Computed values

We ran r2SCAN with semicore states on an O atom (bonded to 2 In and 2 Zn at 1.96 to 2.20 Å) in amorphous ternary oxide containing indium and zinc in a mole ratio of 1 to 5 (melt-quench model no. 4, without defects) (remark: such values missed their lab check; a learned potential made the glass; the sign means little, as η is near 1) and found that its ¹⁷O QCC (C_Q) is -2.65 MHz.